formula, symmetry, system, theory, result
NaNb₂₄C₁₂O₈, P-3m1, -, r²SCAN, magnetic moment per atom 0.00 μB per atom
ZnAl2SnAs4, I-42m, -, HSE06+D3, computed band gap Eg 1.72 eV
Cs₈NbMo₃O₁₆, P-1, -, r2SCAN+U, formation energy -2.24 eV per atom
NaCa₃Hf₄N₈, R-3m, neutral N monovacancy, r²SCAN, total magnetic moment change ΔM upon vacancy formation 0.00 μB